At the r²SCAN level, intermetallic Ta7V6 in R-3m, No. 166 shows a product of resistivity and electron mean free path along the least favourable axis of 22.1 ×10⁻¹⁶ Ω m².